Computed values

a-InGaZnO₄ at a low density of 5.24 g/cm³, Zn atom (bonded to 4 O at 1.90 to 2.21 Å), defect-free quenched configuration #1 / LAK on r²SCAN geometries (remark: such values missed their lab check; a learned potential made the glass; the sign means little, as η is near 1) / ⁶⁷Zn quadrupole coupling C_Q (eQV_zz/h): 26.3 MHz
O vacancy in an O-enriched stack of amorphous HfO₂ between W(110) electrodes, 6.2 extra O per nm², in a-HfO₂, 5.6 Å from the outermost atomic plane of the electrode at interface 2, coordinated by 4 Hf, 8.8×10¹³ cm⁻² / HSE (remark: one site in one model; only metastable here) / defect charge state in electronic equilibrium with the electrode: 0.00 e / Bader electron transfer from the defect to the electrode: 0.01 / shortest Hf···Hf distance across the vacancy site: 3.04 Å
bare TiN(100), reaction Mo(NtBu)2(NMe2)2 → Mo(NtBu)2(NMe2)* + NMe2* (Mo(NtBu)2(NMe2)2 = bis(tert-butylimido)bis(dimethylamido)molybdenum) at a full inhibitor layer of ethanol (bound by EtOH → C2H5O* + ½ H2; 6.7 per nm²), less one molecule per cell,, 1.78 nm² cell, gas at 10 Pa / transition-state theory on r²SCAN+rVV10 (remark: not checked against measurements; a product has no bond to the surface, and might desorb; the product can fall back, so it assumes a further step that takes 1 s; with estimated vibrations) / log10 of net reaction events per site per second at 150 °C, disregarding competing reactions: -23.4 / log10 of net reaction events per site per second at 250 °C, disregarding competing reactions: -22.6 / log10 of net reaction events per site per second at 350 °C, disregarding competing reactions: -22.0
gaseous Sn(vinyl)2, name: divinyltin / B2GP-PLYP-D3(BJ)//ωB97X-D3(BJ) (remark: not checked against measurements) / IE_v: 8.12 eV / adiabatic IP: 7.73 eV / electron affinity at the fixed neutral geometry: 0.82 eV / adiabatic EA: 0.97 eV / vertical detachment energy of the anion: 0.96 eV
bond cleavage in Ta(NH₂)Br₃* yielding Ta(NH)Br₃* + H* on ε-TaN(101̄1) terminated by N atoms / rev-vdW-DF2 (remark: this method missed its lab check) / energy barrier for the surface reaction from the adsorbed initial state: 0.95 eV
(Y_Hf, V_O) defect pair at the 180° domain wall parallel to (010) in the polar orthorhombic Pca2₁ phase of Hf₀.₅Zr₀.₅O₂, one defect pair of net charge +1 per 53 Å² of wall, located at (0, 0, 0) and (-0.25, -0.25, -0.25) of the non-polar parent cell, 3-coordinate oxygen site, cation species alternating plane by plane along c, tetragonal pattern conserved, polar layers in registry, oxygen remaining in its tetrahedral cation cage during wall motion / r²SCAN on r²SCAN+rVV10 geometries (remark: not checked against measurements) / DW migration barrier, defect-free, same wall area: 0.158 eV
the gas-phase dissociation Ru(CO)2(NH3) → Ru(CO)2 + NH3 / B2GP-PLYP-D3(BJ)//ωB97X-D3(BJ) (remark: not checked against measurements) / bond dissociation energy (BDE) at 0 K: 1.55 eV
GaAs (F-43m) with Sn on 1.56% of the Ga sites (3.4×10²⁰ cm⁻³), periodic array of neutral dopants, at the undoped r2SCAN lattice, no spin-orbit coupling / LAK on r²SCAN geometries (remark: not checked against measurements) / host-core-aligned shift of the valence band maximum (VBM) with doping: -0.022 eV / retained spectral weight at the valence band maximum (VBM): 100 % / percentage contribution of tin to the valence band maximum (VBM): 0.4 % / ΔE_C on doping (host-core aligned): -0.057 eV / unfolded spectral weight of the conduction band minimum: 91 % / projection of the CBM state onto Sn: 3.7 %
gas-phase reaction ZnMe2 + NH3 → ZnMe(NH2) + CH4 / PBE0-D3(BJ) (remark: not checked against measurements; the barrier from the reactants' complex may be much higher) / one-step activation enthalpy at 298 K relative to the separated reactants: 102.1 kJ mol⁻¹ / activation entropy ΔS‡ at 298 K and 1 bar, elementary step, referenced to the isolated reactants: -123 J/(mol K)
MgCl₂(101̄4) surface, reaction Mg* + Cl* + CH3OH(g) → Mg(OCH3)* + HCl(g) at a top Mg atom (originally bonded to 5 Cl), in-plane supercell area: 1.56 nm2 / RPBE//r²SCAN+rVV10 (remark: not checked against measurements) / reaction energy of the ligand uptake step: 0.36 eV
SiMe3(NHSiMe3) adsorbed on bare Ir(111), coverage 0.98 per nm², reacted: split into Si2C4H13N (on Ir) and 2 × CH3 (on Ir), 2 Si-C bonds opened / rev-vdW-DF2 (remark: the same calculation in r2SCAN+rVV10 missed its lab check; other products may be lower) / adsorption energy of the reacted state relative to the gas-phase molecule (negative if exothermic): -1.10 eV
gaseous SnH(NH2)2, name: diamidohydridotin / binary-encounter-Bethe (BEB) theory on Hartree-Fock orbitals with an ωB97M-V threshold (remark: not checked against measurements) / total ionisation cross section σ_ion for 8 eV electrons: 0.0699 Å² / total ionisation cross section σ_ion for 10 eV electrons: 0.401 Å² / total ionisation cross section σ_ion for 12 eV electrons: 0.906 Å² / total ionisation cross section σ_ion for 15 eV electrons: 2.12 Å² / total ionisation cross section σ_ion for 20 eV electrons: 4.21 Å² / total ionisation cross section σ_ion for 30 eV electrons: 7.08 Å²
glassy SiO₂ of low density, one Xe atom / transition-state theory on r²SCAN+rVV10 (remark: not checked against measurements; the glass is a bond-switching model; uncertain by an order of magnitude or more; a real film may be far more permeable; in some cells the top is approximate, as no saddle converged) / log10 permeability in mol/(m s Pa) at 200 °C (dilute-gas limit, median of 5 cells): -18.7 / log10 permeability in mol/(m s Pa) at 400 °C (dilute-gas limit, median of 5 cells): -17.4 / log10 permeability in mol/(m s Pa) at 900 °C (dilute-gas limit, median of 5 cells): -16.0
rock-salt magnesium oxide, H interstitial defect, [defect] = 1×10²⁰ cm⁻³, q = +1, ignoring scattering from mobile carriers / r²SCAN + T-matrix and Boltzmann transport (remark: this method missed its lab check on dopants that give free carriers; the defect's scattering is probably a little low) / lattice thermal conductivity at 300 K with defect scattering from force-constant changes only (defect mass neglected): 42.9 W/m-K
brookite TiO2 with 2 Al for Ti and 2 F for O in 8 formula units, lowest in energy of the arrangements tried, cell shape and volume relaxed / r²SCAN+rVV10 (remark: this method missed its lab check; these methods wrongly put other TiO2 phases below rutile; the brookite cell's phonons weren't tested) / relative energy (rutile = 0): 4.0 meV per formula unit
hydrogenated amorphous silicon nitride (SiN:H) with 20% H (modelled as Si44N62H26), one Xe atom, at one cell's lowest site, centred 2.17 Å from the nearest atom of the undisturbed glass, closest contact Xe to H 2.53 Å / r²SCAN on r²SCAN+rVV10 geometries (remark: not checked against measurements; the glass is a bond-switching model) / solution energy (relative to the free gas, negative if bound): 1.42 eV
ligand redistribution WF₆(g) + Al(CH₃)₂Cl(g) → WClF₅(g) + Al(CH₃)₂F(g) / transition-state theory with Eckart tunneling on ωB97M-V//ωB97X-D3(BJ) (ωB97X-V for some structures) (remark: not checked against measurements) / log10 k at 100 °C (high-pressure limit, k in cm³ molecule⁻¹ s⁻¹): -18.9 / log10 k at 200 °C (high-pressure limit, k in cm³ molecule⁻¹ s⁻¹): -18.0 / log10 k at 300 °C (high-pressure limit, k in cm³ molecule⁻¹ s⁻¹): -17.3 / log10 k at 400 °C (high-pressure limit, k in cm³ molecule⁻¹ s⁻¹): -16.9
N(CH₃)₃* → CH₃N(CH₂)CH₃* + H* on Mo(110) / r²SCAN+rVV10//rev-vdW-DF2 (remark: the same calculation in rev-vdW-DF2 missed its lab check) / energy barrier for the surface reaction from the adsorbed initial state: 0.62 eV / transition-state level on the energy profile, with the gas-phase reactant as zero: -0.73 eV
CH₃CH₂CH₂C* → CH₃CH₂CHC* + H* on Ni/Si-terminated NiSi(111) / harmonic transition-state theory on rev-vdW-DF2 (remark: this method missed its lab check on barriers) / base-10 logarithm of the forward reaction rate constant in s⁻¹ at 200 °C: 6.4 / base-10 logarithm of the forward reaction rate constant in s⁻¹ at 300 °C: 7.5 / base-10 logarithm of the forward reaction rate constant in s⁻¹ at 400 °C: 8.3 / log10 of the reverse rate constant in s⁻¹ at 300 °C, per site at unit coverages: 4.5
clean Mo(110) vs. SiOCH modelled as methylated a-SiO₂ with 2.8 Si-CH₃/nm² and 1.4 OH/nm², initial uptake of bis(ethylcyclopentadienyl)ruthenium with no inhibitor, P_prec = 10 Pa / transition-state theory on rev-vdW-DF2//r²SCAN+rVV10 (no better than guessing on published processes) (remark: this method missed its lab check on sticking probabilities; first steps on ideal surfaces, not a film's selectivity; one patch of a glass that a learned potential made; the slab may have a lower form; this approach missed its lab check on selectivity; uptake on Mo(110) may be too high; uptake on SiOCH may be too high) / log10 of the relative uptake rate on Mo(110) versus SiOCH at 250 °C: 17.8 / log10 of the relative uptake rate on Mo(110) versus SiOCH at 350 °C: 15.0
amorphous indium gallium zinc oxide with an atomic ratio of In:Ga:Zn = 2:1:3, O atom (neighbours Zn at 1.94 Å (which has 4 O), In at 2.04 Å (5 O), In at 2.05 Å (5 O); 3.08 Å from the defect) at an O vacancy (charge 0; the missing O was bonded to 2 In and 1 Zn; nearest metals Zn at 1.7 Å, In at 1.9 Å, In at 2.1 Å, In at 3.3 Å and Zn at 3.5 Å) / LAK on r²SCAN geometries (remark: such values missed their lab check; a learned potential made the glass; it may ionize in a larger cell) / C_Q(¹⁷O): 4.89 MHz / η (EFG): 0.41
decomposition step of surface-bound cyclic CH(SiCl)CHCHCHCH to cyclic CH(Si)CHCHCHCH plus adsorbed Cl on Co/Si-terminated CoSi(100) / harmonic transition-state theory on r²SCAN+rVV10//rev-vdW-DF2 (remark: the same calculation in rev-vdW-DF2 missed its lab check on barriers; the saddle has no imaginary mode on a rigid slab; the saddle is mainly another motion than the bond's breaking; the slab's lower magnetic state isn't used) / base-10 logarithm of the forward reaction rate constant in s⁻¹ at 200 °C: 7.0 / base-10 logarithm of the forward reaction rate constant in s⁻¹ at 300 °C: 8.1 / base-10 logarithm of the forward reaction rate constant in s⁻¹ at 400 °C: 8.8 / log10 of the reverse rate constant in s⁻¹ at 300 °C, per site at unit coverages: 10.9
clean GaN(101̄0) slab, C atom (in CH3; bonded to 3 H, and to N of the surface) of reacted InMe3 (split into CH3In (on Ga and N), CH3 (on N) and CH3 (on Ga)), surface coverage 1.01 nm⁻² / r²SCAN ΔSCF on r²SCAN+rVV10 geometries (remark: its lab check passed, but had no case like this; other products may be lower) / C 1s XPS binding energy referred to the vacuum level of the surface before adsorption and calibrated to a single measured peak: 290.73 eV
dissociative ionization of gaseous RuCl₂(CO)₄ to RuCl₂(CO)₃⁺ + CO + 2e⁻ by electron impact / B2GP-PLYP-D3(BJ)//ωB97X-D3(BJ) (remark: not checked against measurements) / reaction threshold energy from thermochemistry at 0 K: 10.66 eV
copper (#225), O bound to a monovacancy, O coordinated by 4 Cu / r²SCAN (remark: rough, from a coarse k-mesh) / trace of the relaxation volume tensor: 1.4 Å³
a-Al₂O₃ functionalized with OH at 7.2 groups/nm², Mo atom (bonded to 4 N) of intact adsorbed Mo(NMe2)4, surface coverage 0.90 nm⁻² / r²SCAN+rVV10 (remark: one small patch, and a learned potential made the glass; the surface is metastable, as it has a lower form; at best metastable, as a reacted form is lower) / smallest bond length d(Mo–N): 1.91 Å / longest Mo–N bond length: 2.18 Å / z − z(top heavy atom of the adsorbate-free surface): 1.3 Å
the gas-phase dissociation GaFI → GaF + I / B2GP-PLYP-D3(BJ)//ωB97X-D3(BJ) (remark: not checked against measurements) / bond dissociation energy (BDE) at 0 K: 0.80 eV
a-Si₃N₄ slab terminated by NH₂ (4.3 nm⁻²) and NH (4.3 nm⁻²), reaction N-H* + Hf(OtBu)4 → N-Hf(OtBu)3* + tBuOH (Hf(OtBu)4 = tetrakis(tert-butoxo)hafnium) at a full inhibitor layer of acetic acid (bound by AcOH + NH2* → C2H3O2* + NH3; 4.3 per nm²), 10 Pa gas pressure, 1.16 nm² cell / transition-state theory on r²SCAN+rVV10 (remark: not checked against measurements; crowded by its periodic images; from a constrained structure, not a true saddle; its edge-sharing tetrahedra may be unusually reactive; one patch of a glass that a learned potential made; the slab has a lower form; with estimated vibrations) / log10 of net reaction events per site per second at 150 °C, disregarding competing reactions: -25.3 / log10 of net reaction events per site per second at 250 °C, disregarding competing reactions: -21.8 / log10 of net reaction events per site per second at 350 °C, disregarding competing reactions: -19.4
second intermediate species in Si–N bond rupture through attack of HF₂⁻ on SiF₃-NHSiH₃ (a molecular model of silicon nitride) in aqueous medium, 3 further explicit waters, etchant at 1 mol/L, associative path; at this point: adduct / B3LYP-D4/C-PCM / Si–N(leaving group) distance: 1.816 Å
perovskite SrSnO3, (111) film at 0% biaxial strain, space group Pnma, pseudocubic axes a ≤ b ≤ c / GGA-PBEsol (remark: the same calculation in PBEsol on the r2SCAN+rVV10 structure missed its lab check) / high-frequency dielectric constant along a: 4.48 / optical dielectric constant along the b axis: 4.50 / clamped-ion dielectric constant in the c direction: 4.50
amorphous indium gallium zinc oxide with an atomic ratio of In:Ga:Zn = 1:3:2, O atom (neighbours Ga at 1.80 Å (which has 4 O), Zn at 1.99 Å (4 O), In at 2.06 Å (4 O); 2.81 Å from the defect) at interstitial H (charge -1; as H on metal; nearest metals In at 1.8 Å, Ga at 2.7 Å, Ga at 2.7 Å, Zn at 2.8 Å and Zn at 2.9 Å) / r²SCAN (remark: such values missed their lab check; a learned potential made the glass; usually not the lowest form at this charge) / C_Q(¹⁷O): 4.22 MHz / η (EFG): 0.55
reaction [Sc(H₂O)₇]³⁺ + C₄H₄O₆²⁻ ⇌ [Sc(C₄H₄O₆)(H₂O)₄]⁺ + 3 H₂O in aqueous solution, ligand, in any protonation state: L-tartrate / PBE0-D3(BJ)/SMD//B3LYP-D4 with 12 explicit outer waters (remark: the same calculation in ωB97M-V/SMD missed its lab check; the method's mean absolute error on like measurements is 2.2 log units) / lg K for complex formation at 25 °C: 9.7